Simulation summary

According to r2SCAN, bulk InAs (F-43m) in which Se substitutes for 6.25% of the As (N_Se = 1.1×10²¹ cm⁻³) (periodically repeated neutral impurity, at the pure host's r2SCAN+rVV10 lattice constants, SOC not included) (remark: not checked against measurements) has a shift of the valence band maximum on doping, referenced to the host atomic cores of -0.123 eV, an unfolded spectral weight of the valence band maximum of 97 %, a VBM weight on Se of 2.9 %, an energy shift of the bottom of the conduction band on doping, with the cores of the host atoms lined up of -0.137 eV, a CBM spectral weight of 99 % and a projection of the CBM state onto Se of 2.1 %. According to r2SCAN, P63mc 4H-SiC with 6.25% Ge occupancy of the Si sublattice (3.0×10²¹ cm⁻³) (neutral dopant in a periodic supercell, hexagonal site with 4 C neighbors, undoped r2SCAN lattice parameters, 3m site symmetry, without SOC) (remark: not checked against measurements; another form is close in energy, and other methods may prefer it) has a shift of the valence band maximum on doping, referenced to the host atomic cores of 0.030 eV, an unfolded spectral weight of the valence band maximum of 97 %, a VBM weight on Ge of 3.2 %, an energy shift of the bottom of the conduction band on doping, with the cores of the host atoms lined up of 0.065 eV, a CBM spectral weight of 98 % and a projection of the CBM state onto Ge of 2.8 %. According to r2SCAN, Si:Sb (Fd-3m, [Sb] = 2.3×10²⁰ cm⁻³, 0.463% of Si sites) (periodic dopants in the neutral charge state, lattice vectors of the r2SCAN-relaxed undoped host, spin-orbit effects omitted) (remark: not checked against measurements) has a shift of the valence band maximum on doping, referenced to the host atomic cores of -0.013 eV, an unfolded spectral weight of the valence band maximum of 100 %, a VBM weight on Sb of 0.8 %, an energy shift of the bottom of the conduction band on doping, with the cores of the host atoms lined up of -0.023 eV, a CBM spectral weight of 99 % and a projection of the CBM state onto Sb of 1.8 %. At the r2SCAN level, Si3Ge (P-4m2) doped with antimony to 7.5×10²⁰ cm⁻³ (2.08% of the silicon sites) (ordered alloy, periodic array of neutral dopants, site beside 2 Si and 2 Ge, at the undoped r2SCAN lattice, site symmetry mm2, no spin-orbit coupling) (remark: not checked against measurements; another form is close in energy, and other methods may prefer it) shows a shift of the valence band maximum on doping, referenced to the host atomic cores of -0.043 eV, an unfolded spectral weight of the valence band maximum of 99 %, a VBM weight on Sb of 2.8 %, an energy shift of the bottom of the conduction band on doping, with the cores of the host atoms lined up of -0.052 eV, a CBM spectral weight of 99 % and a projection of the CBM state onto Sb of 3.4 %. At the LAK on r2SCAN geometries level, Y-doped ZnO (P63mc, 6.25% of Zn sites substituted, 2.6×10²¹ cm⁻³) (periodic dopants in the neutral charge state, lattice vectors of the r2SCAN-relaxed undoped host, spin-orbit effects omitted) (remark: not checked against measurements) shows a shift of the valence band maximum on doping, referenced to the host atomic cores of 0.005 eV, an unfolded spectral weight of the valence band maximum of 77 %, a VBM weight on Y of 0.1 %, an energy shift of the bottom of the conduction band on doping, with the cores of the host atoms lined up of 0.032 eV, a CBM spectral weight of 92 % and a projection of the CBM state onto Y of 4.0 %. According to LAK on r2SCAN geometries, 4H-SiC (P63mc) with P on 0.781% of the Si sites (3.8×10²⁰ cm⁻³) (periodic array of neutral dopants, site beside 4 C (quasi-cubic), at the undoped r2SCAN lattice, site symmetry 3m, no spin-orbit coupling) (remark: not checked against measurements; another form is close in energy, and other methods may prefer it) has a shift of the valence band maximum on doping, referenced to the host atomic cores of -0.012 eV, an unfolded spectral weight of the valence band maximum of 99 %, a VBM weight on P of 0.1 %, an energy shift of the bottom of the conduction band on doping, with the cores of the host atoms lined up of -0.038 eV, a CBM spectral weight of 94 % and a projection of the CBM state onto P of 2.0 %. According to r2SCAN, GaN (space group P63mc) with 2.08% O occupancy of the N sites (9.2×10²⁰ O atoms per cm³) (periodic dopants in the neutral charge state, lattice vectors of the r2SCAN-relaxed undoped host, spin-orbit effects omitted) (remark: not checked against measurements) has a shift of the valence band maximum on doping, referenced to the host atomic cores of -0.047 eV, an unfolded spectral weight of the valence band maximum of 97 %, a VBM weight on O of 0.4 %, an energy shift of the bottom of the conduction band on doping, with the cores of the host atoms lined up of -0.139 eV, a CBM spectral weight of 98 % and a projection of the CBM state onto O of 1.6 %. At the LAK on r2SCAN geometries level, Ti-substituted In2O3 (Ia-3, 3.12% of In atoms replaced, dopant density 9.5×10²⁰ cm⁻³) (neutral dopant in a periodic supercell, site coordinated by 6 O, undoped r2SCAN lattice parameters, site symmetry 2, without SOC) (remark: not checked against measurements; another form is close in energy, and other methods may prefer it) shows a shift of the valence band maximum on doping, referenced to the host atomic cores of -0.026 eV, an unfolded spectral weight of the valence band maximum of 91 %, a VBM weight on Ti of 0.1 %, an energy shift of the bottom of the conduction band on doping, with the cores of the host atoms lined up of 0.047 eV, a CBM spectral weight of 98 % and a projection of the CBM state onto Ti of 0.5 %. At the HSE06 on r2SCAN geometries level, ZnO (P63mc) with La on 2.78% of the Zn sites (1.2×10²¹ cm⁻³) (periodic array of neutral dopants, at the undoped r2SCAN lattice, no spin-orbit coupling) (remark: not checked against measurements) shows a shift of the valence band maximum on doping, referenced to the host atomic cores of -0.015 eV, an unfolded spectral weight of the valence band maximum of 90 %, a VBM weight on La of 0.1 %, an energy shift of the bottom of the conduction band on doping, with the cores of the host atoms lined up of -0.076 eV, a CBM spectral weight of 94 % and a projection of the CBM state onto La of 1.1 %. At the r2SCAN level, 4H-SiC (P63mc) doped with 3.8×10²⁰ cm⁻³ As (0.781% of the Si sublattice) (periodic neutral impurity centers of 3m symmetry, pseudo-cubic site with a first shell of 4 C, pristine r2SCAN lattice vectors, non-SOC calculation) (remark: not checked against measurements; another form is close in energy, and other methods may prefer it) shows a shift of the valence band maximum on doping, referenced to the host atomic cores of -0.013 eV, an unfolded spectral weight of the valence band maximum of 100 %, a VBM weight on As of 0.1 %, an energy shift of the bottom of the conduction band on doping, with the cores of the host atoms lined up of -0.034 eV, a CBM spectral weight of 94 % and a projection of the CBM state onto As of 1.9 %. According to TASK on r2SCAN geometries, SiGe (F-43m) with B on 6.25% of the Ge sites (1.5×10²¹ cm⁻³) (ordered alloy, periodic array of neutral dopants, at the undoped r2SCAN lattice, no spin-orbit coupling) (remark: not checked against measurements) has a shift of the valence band maximum on doping, referenced to the host atomic cores of 0.127 eV, an unfolded spectral weight of the valence band maximum of 98 %, a VBM weight on B of 3.3 %, an energy shift of the bottom of the conduction band on doping, with the cores of the host atoms lined up of 0.074 eV, a CBM spectral weight of 96 % and a projection of the CBM state onto B of 0.6 %. At the r2SCAN level, ZnO (P63mc) with In on 2.08% of the Zn sites (8.8×10²⁰ cm⁻³) (periodic array of neutral dopants, at the undoped r2SCAN lattice, no spin-orbit coupling) (remark: not checked against measurements) shows a shift of the valence band maximum on doping, referenced to the host atomic cores of -0.015 eV, an unfolded spectral weight of the valence band maximum of 96 %, a VBM weight on In of 0.1 %, an energy shift of the bottom of the conduction band on doping, with the cores of the host atoms lined up of -0.114 eV, a CBM spectral weight of 98 % and a projection of the CBM state onto In of 5.0 %. At the HSE06 on r2SCAN geometries level, Ge-doped Si (Fd-3m, 3.12 at.% substitutional Ge, 1.5×10²¹ cm⁻³) (periodic dopants in the neutral charge state, lattice vectors of the r2SCAN-relaxed undoped host, spin-orbit effects omitted) (remark: not checked against measurements) shows a shift of the valence band maximum on doping, referenced to the host atomic cores of 0.019 eV, an unfolded spectral weight of the valence band maximum of 99 %, a VBM weight on Ge of 5.0 %, an energy shift of the bottom of the conduction band on doping, with the cores of the host atoms lined up of 0.006 eV, a CBM spectral weight of 99 % and a projection of the CBM state onto Ge of 4.0 %. According to r2SCAN, Ge:P (Fd-3m, [P] = 2.0×10²⁰ cm⁻³, 0.463% of Ge sites) (non-SOC calculation, ordered array of neutral impurities, host at its undoped r2SCAN lattice constants, conduction band edge defined at L) (remark: not checked against measurements) has a shift of the valence band maximum on doping, referenced to the host atomic cores of -0.021 eV, an unfolded spectral weight of the valence band maximum of 99 %, a VBM weight on P of 0.3 %, an energy shift of the bottom of the conduction band on doping, with the cores of the host atoms lined up of -0.037 eV, a CBM spectral weight of 98 % and a projection of the CBM state onto P of 1.1 %. According to HSE06 on r2SCAN geometries, SnO2 (P42/mnm) with Cl on 1.56% of the O sites (8.6×10²⁰ cm⁻³) (periodic array of neutral dopants, at the undoped r2SCAN lattice, site symmetry mm2, no spin-orbit coupling) (remark: not checked against measurements; another form is close in energy, and other methods may prefer it) has a shift of the valence band maximum on doping, referenced to the host atomic cores of -0.018 eV, an unfolded spectral weight of the valence band maximum of 96 %, a VBM weight on Cl of 0.8 %, an energy shift of the bottom of the conduction band on doping, with the cores of the host atoms lined up of -0.102 eV, a CBM spectral weight of 99 % and a projection of the CBM state onto Cl of 0.8 %. According to r2SCAN on r2SCAN+rVV10 geometries, 2H-WSe2 (P63/mmc) with Nb on 4.17% of the W sites (6.7×10²⁰ cm⁻³) (bulk layered crystal, periodic array of neutral dopants, at the undoped r2SCAN+rVV10 lattice, no spin-orbit coupling) (remark: not checked against measurements) has a shift of the valence band maximum on doping, referenced to the host atomic cores of 0.068 eV, an unfolded spectral weight of the valence band maximum of 97 %, a VBM weight on Nb of 4.2 %, an energy shift of the bottom of the conduction band on doping, with the cores of the host atoms lined up of 0.032 eV, a CBM spectral weight of 98 % and a projection of the CBM state onto Nb of 0.8 %. According to r2SCAN, ZnO (space group P63mc) with 2.08% Ge occupancy of the Zn sites (8.8×10²⁰ Ge atoms per cm³) (periodic dopants in the neutral charge state, lattice vectors of the r2SCAN-relaxed undoped host, spin-orbit effects omitted) (remark: not checked against measurements) has a shift of the valence band maximum on doping, referenced to the host atomic cores of -0.021 eV, an unfolded spectral weight of the valence band maximum of 89 %, a VBM weight on Ge of 0.0 %, an energy shift of the bottom of the conduction band on doping, with the cores of the host atoms lined up of -0.152 eV, a CBM spectral weight of 96 % and a projection of the CBM state onto Ge of 2.6 %. According to HSE06 on r2SCAN geometries, GaN (P63mc) with Si on 2.08% of the Ga sites (9.2×10²⁰ cm⁻³) (periodic array of neutral dopants, at the undoped r2SCAN lattice, no spin-orbit coupling) (remark: not checked against measurements) has a shift of the valence band maximum on doping, referenced to the host atomic cores of -0.044 eV, an unfolded spectral weight of the valence band maximum of 95 %, a VBM weight on Si of 0.2 %, an energy shift of the bottom of the conduction band on doping, with the cores of the host atoms lined up of -0.135 eV, a CBM spectral weight of 100 % and a projection of the CBM state onto Si of 0.6 %. At the LAK on r2SCAN+rVV10 geometries level, 2H-WSe2 (P63/mmc) with As on 6.25% of the Se sites (2.0×10²¹ cm⁻³) (bulk layered crystal, periodic array of neutral dopants, at the undoped r2SCAN+rVV10 lattice, no spin-orbit coupling) (remark: not checked against measurements) shows a shift of the valence band maximum on doping, referenced to the host atomic cores of 0.224 eV, an unfolded spectral weight of the valence band maximum of 88 %, a VBM weight on As of 7.8 %, a minority-spin VBM minus majority-spin VBM of 0.055 eV, an energy shift of the bottom of the conduction band on doping, with the cores of the host atoms lined up of 0.068 eV and a CBM spectral weight of 96 %. According to LAK on r2SCAN geometries, GaN (space group P63mc) with 1.39% Ge occupancy of the N sites (6.1×10²⁰ Ge atoms per cm³) (periodic dopants in the neutral charge state, lattice vectors of the r2SCAN-relaxed undoped host, spin-orbit effects omitted) (remark: not checked against measurements) has a shift of the valence band maximum on doping, referenced to the host atomic cores of -0.059 eV, an unfolded spectral weight of the valence band maximum of 76 %, a VBM weight on Ge of 0.7 %, a minority-spin VBM minus majority-spin VBM of 0.013 eV, an energy shift of the bottom of the conduction band on doping, with the cores of the host atoms lined up of 0.054 eV and a CBM spectral weight of 96 %. At the r2SCAN level, 3C-SiC (F-43m) with B on 0.926% of the Si sites (4.5×10²⁰ cm⁻³) (periodic array of neutral dopants, at the undoped r2SCAN lattice, no spin-orbit coupling) (remark: not checked against measurements) shows a shift of the valence band maximum on doping, referenced to the host atomic cores of 0.069 eV, an unfolded spectral weight of the valence band maximum of 94 %, a VBM weight on B of 1.0 %, an energy shift of the bottom of the conduction band on doping, with the cores of the host atoms lined up of 0.038 eV, a CBM spectral weight of 100 % and a projection of the CBM state onto B of 0.1 %. According to r2SCAN, Sc-doped ZnO (P63mc, 2.78% of Zn sites substituted, 1.2×10²¹ cm⁻³) (periodic dopants in the neutral charge state, lattice vectors of the r2SCAN-relaxed undoped host, spin-orbit effects omitted) (remark: not checked against measurements) has a shift of the valence band maximum on doping, referenced to the host atomic cores of -0.027 eV, an unfolded spectral weight of the valence band maximum of 89 %, a VBM weight on Sc of 0.2 %, an energy shift of the bottom of the conduction band on doping, with the cores of the host atoms lined up of 0.016 eV, a CBM spectral weight of 99 % and a projection of the CBM state onto Sc of 1.1 %. At the TASK on r2SCAN geometries level, SiGe (space group F-43m) doped with 7.3×10²⁰ cm⁻³ B occupying 3.12% of the Ge sublattice (ordered alloy supercell, periodic charge-neutral doping, pristine r2SCAN lattice constants, SOC not included) (remark: not checked against measurements) shows a shift of the valence band maximum on doping, referenced to the host atomic cores of 0.069 eV, an unfolded spectral weight of the valence band maximum of 99 %, a VBM weight on B of 1.6 %, an energy shift of the bottom of the conduction band on doping, with the cores of the host atoms lined up of 0.042 eV, a CBM spectral weight of 98 % and a projection of the CBM state onto B of 0.4 %. According to TASK on r2SCAN geometries, β-Ga2O3 (C2/m) with F on 2.78% of the O sites (1.6×10²¹ cm⁻³) (periodic array of neutral dopants, site beside 3 Ga (1 of them tetrahedral), at the undoped r2SCAN lattice, site symmetry m, no spin-orbit coupling) (remark: not checked against measurements; another form is close in energy, and other methods may prefer it) has a shift of the valence band maximum on doping, referenced to the host atomic cores of -0.048 eV, an unfolded spectral weight of the valence band maximum of 93 %, a VBM weight on F of 0.1 %, an energy shift of the bottom of the conduction band on doping, with the cores of the host atoms lined up of -0.166 eV, a CBM spectral weight of 99 % and a projection of the CBM state onto F of 0.8 %.